Computed values

DFT-PBE predicts that As replacing Te (As_Te) (site 3 of 5) in Mg2BeCd2Te5 in Cm (1 in 15) has a ΔE_sub of 1.61 eV. PET-OMat-S+D3(BJ) (machine-learned potential) predicts that As replacing S (As_S) (site 3 of 4) in W3MoS4Se4 in P3m1 (1 in 12) has a ΔE_sub of 1.70 eV. DFT-PBE gives P replacing Se (P_Se) (site 1 of 3) in SnPt2Se6 in P-3m1 (1 in 24) (remark: doubtful: it includes the strain energy of another functional's geometry) a ΔE_sub of 0.44 eV. DFT-PBEsol predicts that Ag replacing Cu (Ag_Cu) in AlCu in R-3m (1 in 16) has a ΔE_sub of 0.23 eV. DFT-PBEsol gives Ga replacing Sn (Ga_Sn) in SnGeSe4 in I-4 (1 in 5) (remark: doubtful: it includes the strain energy of another functional's geometry) a ΔE_sub of -0.04 eV. PET-MAD-S 1.6+D3(BJ) (machine-learned potential) predicts that Se replacing Sb (Se_Sb) (site 3 of 6) in InAlSb2 in P3m1 (1 in 18) has a ΔE_sub of -0.58 eV. PET-OMat-S (machine-learned potential) gives Be replacing Al (Be_Al) (site 1 of 5) in Ga2Al5As5Sb2 in Cm (1 in 15) a ΔE_sub of 0.70 eV. DFT-PBE predicts that Sb replacing Ge (Sb_Ge) in zinc metagermanate ilmenite (1 in 8) (remark: doubtful) has a ΔE_sub of 2.04 eV. DFT-r2SCAN predicts that Sb replacing Ge (Sb_Ge) (site 1 of 3) in Ge3Si5 in Pmm2 (1 in 12) (remark: doubtful: it includes the strain energy of another functional's geometry) has a ΔE_sub of 1.06 eV. DFT-r2SCAN gives La substituting for Ba in cubic BaF2 in Fm-3m (1 in 8) a ΔE_sub of 1.38 eV. DFT (LDA) gives Cd replacing Al (Cd_Al) in In3AlP4 in P-42m (under -2.4% of biaxial strain in the (001) plane, 1 in 4) (remark: doubtful: it includes the strain energy of another functional's geometry) a ΔE_sub of 1.76 eV. PET-OMat-S (machine-learned potential) predicts that Ta substituting for Nb in rhombohedral KNbO3 in R3m (1 in 9) has a ΔE_sub of -1.09 eV. DFT-r2SCAN predicts that Al substituting for Ge (site 1 of 4) in Sn3Ge4SeTe6 in Cm (1 in 12) (remark: doubtful) has a ΔE_sub of -0.10 eV. MACE-MPA-0 (machine-learned potential) predicts that C replacing N (C_N) (site 2 of 2) in Hf2TiN3 in C2/m (1 in 15) has a ΔE_sub of 1.22 eV. RPBE gives Ga replacing Sn (Ga_Sn) (next to 4 S and 2 Se) in Sn2S3Se in Ima2 (1 in 8) (remark: doubtful: it includes the strain energy of another functional's geometry) a ΔE_sub of 0.59 eV. DFT-PBEsol gives Mg replacing Al (Mg_Al) in Ga2AlN3 in I-4m2 (1 in 5) a ΔE_sub of 3.09 eV.